DFT results

Task: estimate the r2SCAN+rVV10 result for H₄BN in Amm2, no. 38.
Answer: formation energy -0.41 eV/atom

Task: estimate the DFT (r2SCAN) result for Ge4Se3S in R3m.
Answer: formation energy -0.17 eV/atom